First-principles data

Q: What does HSE give for a B dopant on an Al site (site 3 of 3) in monoclinic ordered Ga2.5Al1.5N3P (No. 8) (1 out of 6)?
A: The near-Fermi-level density of states (DOS, window half-width ≈ 0.4 eV) is 0.011 states/eV per atom.

Q: What does r²SCAN+SOC give for cubic Nb6MoSn (No. 200)?
A: The near-Fermi-level density of states (DOS, window half-width ≈ 0.4 eV) is 0.700 states/eV per atom.

Q: What does r²SCAN+SOC give for a neutral N-on-P antisite (site 2 of 2) in B6N3P2As (P3m1) (48-atom cell)?
A: The near-Fermi-level density of states (DOS, window half-width ≈ 0.4 eV) is 0.034 states/eV per atom.

Q: What does HSE give for a Bi dopant on an Al site (next to 10 Al and 2 Mo) in rhombohedral MoAl5 (No. 167) (2.5% Bi doping)?
A: The near-Fermi-level density of states (DOS, window half-width ≈ 0.4 eV) is 0.256 states/eV per atom.

Q: What does vdW-DF3-opt1 give for a neutral C interstitial defect in tetragonal Au9Ag2Sn (No. 123) (supercell of 24 atoms)?
A: The near-Fermi-level density of states (DOS, window half-width ≈ 0.4 eV) is 0.324 states/eV per atom.

Q: What does HSE give for monoclinic GeSiC3 (No. 8)?
A: The near-Fermi-level density of states (DOS, window half-width ≈ 0.4 eV) is 0.104 states/eV per atom.

Task: estimate the r²SCAN result for S substituting for O (next to 6 Mg) in Mg6MnFeO8 (P4/mmm) (1 in 16) (remark: doubtful).
Answer: near-Fermi-level density of states (DOS, window half-width ≈ 0.4 eV) 0.054 states/eV per atom

Q: What does optPBE-vdW give for a Sb dopant on a Cu site in orthorhombic SrCu2O3 (No. 65) (1 out of 12)?
A: The near-Fermi-level density of states (DOS, window half-width ≈ 0.4 eV) is 0.296 states/eV per atom.

Q: What does GGA-PBEsol give for Hf5Ti2C7 (C2/m)?
A: The near-Fermi-level density of states (DOS, window half-width ≈ 0.4 eV) is 0.156 states/eV per atom.

Q: What does r²SCAN give for a neutral missing Mg atom (site 1 of 7) in orthorhombic Mg14NiSn (No. 38) (supercell of 32 atoms)?
A: The near-Fermi-level density of states (DOS, window half-width ≈ 0.4 eV) is 0.380 states/eV per atom.

Task: estimate the GGA-PBEsol result for HfTiGa4Al6 (I-42m).
Answer: near-Fermi-level density of states (DOS, window half-width ≈ 0.4 eV) 0.428 states/eV per atom and highest Γ-point phonon frequency of the simulation cell 336.6 cm-1

Task: estimate the r²SCAN result for Co substituting for Pt in Y2PtSi3 (P6/mmm) (1 in 4).
Answer: near-Fermi-level density of states (DOS, window half-width ≈ 0.4 eV) 0.338 states/eV per atom